First-principles data

HSE06 on r2SCAN geometries gives SnO2 (P42/mnm) with Te on 4.17% of the Sn sites (1.1×10²¹ cm⁻³) (periodic array of neutral dopants, at the undoped r2SCAN lattice, no spin-orbit coupling) (remark: not checked against measurements) a calculated band gap of the pristine host of 2.828 eV and a calculated energy gap between the highest occupied and lowest unoccupied bands of the doped cell on the k-point mesh of 1.591 eV. harmonic transition-state theory on RPBE//rev-vdW-DF2 gives the loss of one Cl atom from adsorbed MoOCl₄ to the Mo(321) surface, leaving MoOCl₃* and Cl*, at a chlorine precoverage of 7.2 atoms per nm² (supercell area of 1.11 nm²) (remark: the saddle has no imaginary mode on a rigid slab; the layer rearranges into a higher form than its reference, and a lower one may exist; any barrier to entering the layer is left out; may be too fast, as any rise to the separated fragments isn't counted) a log10 of the reactive uptake coefficient at 300 °C, excluding site blocking by the layer of -12.8. r2SCAN molecular dynamics predicts that the Sb knock-on in GaSb (space group F-43m, No. 216) (single 11.9 eV recoil event, 4 Ga nearest neighbours, 144-atom supercell at 0 K, initial velocity ~3° from [111] and 68° from the vector to one of those neighbours, aimed to miss the Ga atom 4.5 Å ahead by 2.3 Å) has an excess potential energy over the defect-free crystal at t = 865.92 fs of 7.97 eV. HSE06 on r2SCAN geometries predicts that an In atom (bonded to 6 O at 2.12 to 2.36 Å) in amorphous indium-gallium oxide (2:1 In:Ga) (pristine structure from quench run 4) (remark: such values missed their lab check, which had only other elements; a learned potential made the glass) has a quadrupole coupling constant C_Q of ¹¹⁵In of -173 MHz. r²SCAN predicts that an O atom (bonded to 2 Ga and 1 Zn at 1.80 to 2.00 Å) in amorphous InGaZnO4 (cooled at 3 K/ps) (defect-free, quenched sample 6) (remark: such values missed their lab check; a learned potential made the glass) has a ¹⁷O quadrupolar coupling constant C_Q of 5.39 MHz and a η_Q of 0.68. harmonic transition-state theory on optB88-vdW//rev-vdW-DF2 predicts that the reaction AlH3(N(CH3)3)* → AlH2(N(CH3)3)* + H* on Al-terminated θ-CuAl2(001) precovered with 6.2 I per nm² (supercell area of 1.46 nm²) (remark: the same calculation in rev-vdW-DF2 missed its lab check on clean surfaces' barriers; any barrier to entering the layer is left out; may be too fast, as any rise to the separated fragments isn't counted) has a log10 of the reactive uptake coefficient at 300 °C, excluding site blocking by the layer of -1.8. binary-encounter-Bethe (BEB) theory on G0W0 levels//ωB97X-D3(BJ) gives gaseous MoCl4(NEt2) (name: tetrachloro(diethylamido)molybdenum) (remark: not checked against measurements) an ionization rate constant K_iz for Maxwellian electrons at T_e = 2 eV of 8.2e-16 m³/s, an ionization rate constant K_iz for Maxwellian electrons at T_e = 3 eV of 6.9e-15 m³/s, an ionization rate constant K_iz for Maxwellian electrons at T_e = 5 eV of 4.6e-14 m³/s and an ionization rate constant K_iz for Maxwellian electrons at T_e = 10 eV of 2.4e-13 m³/s. rev-vdW-DF2 gives an ordered monolayer of the phosphonic acid C6H7O3P (R-PO(OH)2 → RPO3H* + H*, R = phenyl, H* on a surface anion) on adsorbate-free GaN(10-10) (4.06 molecules per square nanometre, with 2 in the computational cell) (remark: this kind of calculation missed its lab check; protons moved, so the layer isn't quite the equation's product) a d_SAM (top uncoated-surface atom to top adsorbate atom, excl. H) of 6.9 Å. RPBE//r2SCAN+rVV10 gives the reaction LaCl3(CO)* + CO(g) → LaCl3(CO)2* at a top La atom (originally bonded to 6 O) on La₂O₃(0001) (hexagonal, bare surface) (1.20 nm² supercell) (remark: not checked against measurements; a state may be metastable; the last uptake includes an O atom's return to its site) an energy of reaction for ligand uptake of 0.48 eV. r²SCAN gives a Ga atom (bonded to 4 O at 1.80 to 1.87 Å) in amorphous gallium-zinc oxide (2:1 Ga:Zn) (pristine structure from quench run 3) (remark: such values missed their lab check; a learned potential made the glass) a gallium-71 quadrupolar coupling C_Q of 17.2 MHz and a η_Q of 0.75. LAK on r2SCAN geometries gives an O atom (of a hydroxyl; neighbours Ga at 1.91 Å (which has 5 O), Zn at 2.00 Å (4 O), Zn at 2.10 Å (5 O); H at 1.102 Å; 1.1 Å from the defect) at interstitial H (charge -1; as a hydroxyl; nearest metals Ga at 2.3 Å, Zn at 2.4 Å, In at 2.7 Å, Zn at 2.8 Å and In at 2.9 Å) in amorphous mixed oxide of indium, gallium and zinc in the atomic proportions 5:1:3 (remark: such values missed their lab check; a learned potential made the glass; it may ionize in a larger cell; metals trap two of the electrons, and in HSE06 such forms are almost never as stable as charge +1; includes a lasting rearrangement of the glass) a ¹⁷O quadrupolar coupling constant C_Q of 2.92 MHz and a η_Q of 0.37. DD-PBE0 on HSE06 geometries gives the Ga-vacancy pair (Ga_Al–V_Al) in alpha-Al₂O₃ (space group R-3c, No. 167) (charge -2, spin 1/2, about C1 symmetry, nucleus: Ga with 6 O at 1.81 to 2.19 Å, part of the defect, 4.13 Å from the atom with the most spin) (remark: the isotropic part lacks core polarization) a gallium-69 contact hyperfine constant of -2.02 MHz and a ⁶⁹Ga anisotropic hyperfine parameter b (A∥ = a + 2b) of 0.26 MHz. r2SCAN on r2SCAN+rVV10 geometries gives a Zn atom (in C2H5Zn; bonded to C, and to 3 O of the surface) of the adsorbed product of the step O-H* + ZnEt2 → O-ZnEt* + C2H6 on hydroxylated monoclinic HfO2(-111), with 2.3 terminal OH, 2.3 bridging OH and 2.3 H2O per nm² (coverage 0.76 per nm²) (remark: the product may have lower forms) a ground-state QTAIM charge of Zn of 1.06 e, a Bader charge on Zn in the core-hole state, including the charge of the hole of 1.64 e and a Bader electrons gained by the adsorbate upon core-hole creation (overestimates the charge transfer) of 0.25. ωB97M-V/C-PCM//B3LYP-D4 with no outer waters gives the aqueous equilibrium [Ta(C5H7O2)(OH)4] + C5H8O2 ⇌ [TaO(C5H7O2)2(OH)] + 2 H2O (ligand, in any protonation state: acetylacetonate) (remark: not checked against measurements, and ωB97M-V/SMD's mean absolute error on binding constants is 9.3 log units) a log10(K_eq) at T = 25 °C of 0.2. binary-encounter-Bethe (BEB) theory on G0W0 levels//ωB97X-D3(BJ) gives gaseous GaH2(NH2) (name: amidodihydridogallium) (remark: not checked against measurements) a σ_ion (total, electron impact, 70 eV) of 6.75 Å², a σ_ion (total, electron impact, 100 eV) of 6.62 Å², a σ_ion (total, electron impact, 200 eV) of 5.47 Å², a σ_ion (total, electron impact, 500 eV) of 3.46 Å² and a σ_ion (total, electron impact, 1000 eV) of 2.21 Å². binary-encounter-Bethe (BEB) theory on G0W0 levels//ωB97X-D3(BJ) predicts that gaseous SiCpMe2 (name: (cyclopentadienyl)dimethylsilicon) (remark: not checked against measurements) has a σ_ion (total, electron impact, 8 eV) of 0.0977 Å², a σ_ion (total, electron impact, 10 eV) of 0.806 Å², a σ_ion (total, electron impact, 12 eV) of 1.91 Å², a σ_ion (total, electron impact, 15 eV) of 4.44 Å², a σ_ion (total, electron impact, 20 eV) of 9.58 Å² and a σ_ion (total, electron impact, 30 eV) of 16.7 Å².